First-principles data

InTi3Zn2 (P4/mmm, No. 123) by SevenNet-0 (machine-learned potential) => bulk modulus 106 GPa